We ran transition-state theory on r2SCAN+rVV10 on the reaction N-H* + MoO2Cl2 → N-MoO2Cl* + HCl at a full inhibitor layer of benzenethiol (bound by PhSH + NH2* → C6H5S* + NH3; 3.4 per nm²) on amorphous Si3N4 with 4.3×10¹⁴ cm⁻² NH2 and 4.3×10¹⁴ cm⁻² NH (at a gas pressure of 10 Pa, in a 1.16 nm² simulation cell) (remark: not checked against measurements; its edge-sharing tetrahedra may be unusually reactive; one patch of a glass that a learned potential made; the slab has a lower form; with estimated vibrations) and found that its log10[k_des(product) (s⁻¹)] at 400 °C is 12.9 and its log10 of the reactive sticking coefficient at 400 °C is -10.4.